Calculations on an O atom (bonded to 2 In and 1 Zn; 2.77 Å from the defect) at an O vacancy (charge +2; the missing O was bonded to 2 In and 1 Ga; nearest metals In at 2.5 Å, In at 2.6 Å, Ga at 2.6 Å, Ga at 3.2 Å and Zn at 3.2 Å) in InGaZnO4 quenched into the amorphous state at 3 K ps⁻¹ with DFT (r2SCAN) (remark: not checked against measurements; a learned potential made the glass; without the cell's charged background, about 0.2 eV higher per unit of positive charge; with the core hole its sign may differ) yield an O 1s BE shift (initial state only) vs. mean O BE of the defect-free film of -0.05 eV and an O 1s binding energy shift without final-state effects, relative to the same atom in the absence of the defect of 0.31 eV.